Computed values

InAlS2, nanosheet; HSE06 hybrid DFT; calculated energy band gap: 2.76 eV